DFT results

compound & symmetry & case & method & isomer shift against NpAl2 (Np) [mm/s] \\
\hline
monoclinic NpS$_{2}$I$_{2}$ & #12 & Mössbauer hyperfine parameters of 237Np & r2SCAN+rVV10 & 7 \\
orthorhombic NpZnKSe$_{3}$ & #63 & Mössbauer hyperfine parameters of 237Np & r2SCAN+rVV10 & 24 \\
YRhNpO6 & P-31c & 237Np Mössbauer spectrum & r2SCAN & -57 \\
monoclinic NpLiRb$_{2}$Cl$_{6}$ & #12 & Mössbauer hyperfine parameters of 237Np & r2SCAN & 29 \\
Ba2NpSe2S2 & I4/mmm & 237Np Mössbauer spectrum & r2SCAN+rVV10 & -7 \\
monoclinic NpRb$_{4}$I$_{7}$ & #12 & Mössbauer hyperfine parameters of 237Np & r2SCAN & 28 \\
trigonal OsNpPbO$_{6}$ & #163 & Mössbauer hyperfine parameters of 237Np & r2SCAN & -32 \\
orthorhombic NpCuCsS$_{3}$ & #63 & Mössbauer hyperfine parameters of 237Np & r2SCAN+rVV10 & 0.00 \\
rhombohedral NpPa$_{3}$Li$_{4}$Te$_{8}$ & #166 & Mössbauer hyperfine parameters of 237Np & r2SCAN+rVV10 & 26 \\
trigonal NpInCsCl$_{6}$ & #149 & Mössbauer hyperfine parameters of 237Np & r2SCAN & -4 \\
monoclinic NpLi$_{2}$Rb$_{2}$Se$_{4}$ & #12 & Mössbauer hyperfine parameters of 237Np & r2SCAN+rVV10 & 0.00 \\
tetragonal NpYAs$_{2}$ & #123 & Mössbauer hyperfine parameters of 237Np & r2SCAN & 16 \\
rhombohedral PuNp$_{6}$N$_{12}$ & #148 & Mössbauer hyperfine parameters of 237Np & r2SCAN & -28 \\
Cs2PaNpSe4 & P2/m & 237Np Mössbauer spectrum & r2SCAN+rVV10 & 25 \\
rhombohedral VNp$_{3}$K$_{4}$S$_{8}$ & #166 & Mössbauer hyperfine parameters of 237Np & r2SCAN+rVV10 & 12 \\
monoclinic NpTl$_{4}$S$_{4}$ & #12 & Mössbauer hyperfine parameters of 237Np & r2SCAN+rVV10 & -3 \\
trigonal NpPaLiO$_{6}$ & #163 & Mössbauer hyperfine parameters of 237Np & r2SCAN & -62 \\
orthorhombic NpAgCsSe$_{3}$ & #63 & Mössbauer hyperfine parameters of 237Np & r2SCAN+rVV10 & 4 \\
K2Ag2NpTe4 & C2/m & 237Np Mössbauer spectrum & r2SCAN+rVV10 & 8 \\
SrPdNpS3 & P21/m & 237Np Mössbauer spectrum & r2SCAN & 10 \\
tetragonal NpI$_{4}$O$_{12}$ & #86 & Mössbauer hyperfine parameters of 237Np & r2SCAN+rVV10 & -6 \\
trigonal NpAg$_{2}$K$_{3}$Cl$_{9}$ & #164 & Mössbauer hyperfine parameters of 237Np & r2SCAN & -1 \\
Rb4AgNp3O12 & Im-3m & 237Np Mössbauer spectrum & r2SCAN & -62 \\
NpNiCeO6 & No. 163 & 237Np Mössbauer parameters & r2SCAN & -61 \\